Computed values

r²SCAN+rVV10 gives Fm-3m Cu(100) on I4/mmm Ca4Sb2O(001) a shortest distance across of 2.65 Å and an interface dipole of 1.69 eV.
r²SCAN+rVV10 predicts that XeIF7 (112) [I4/m] deposited on HfO2 (110) [Fm-3m] has a work of separation of 1.13 J/m², a shortest distance across of 1.97 Å and an interface dipole of 1.93 eV.